DFT results

Formula  System  Functional  r_min(Ru–Cu) measured from the solute [Å]  Ru solute charge from Bader analysis [e]  Voronoi cell volume of the Ru solute [Å^3]
ruthenium at a Σ = 27 (115)[1-10] symmetrical tilt boundary in an fcc copper bicrystal  lowest-energy site, one solute atom per 1.00 nm²  r2SCAN  2.55  -0.20  12.8